Simulation summary

[rev-vdW-DF2] tmm adsorbed on Ru(10-15), tmm: trimethylenemethane (remark: this method missed its lab check): formation energy (reference species: CH4(g), H2(g)) = 1.90 eV
[HSE06 (relaxed in HSE06)] Cl on O's site in amorphous InGaZnO4 of low density (5.53 g/cm³), mean over sites, Fermi level at the conduction band minimum, against ½Cl2 and ½O2 (remark: a learned potential made the glass; not checked against measurements; some of its traps are shallow in r2SCAN, and may ionise in a larger cell): energy of formation for charge state -1 = 2.25 eV
[RPBE//rev-vdW-DF2] PF2/Rh(111) (remark: the same calculation in rev-vdW-DF2 missed its lab check): ΔE_f (vs. HF(g), PH3(g), H2(g)) = -2.06 eV
[rev-vdW-DF2] Mo(C6H6)/Mo(110) (remark: this method missed its lab check): formation energy, ΔE_form, using solid Mo, CH4 gas and H2 gas as references = 4.95 eV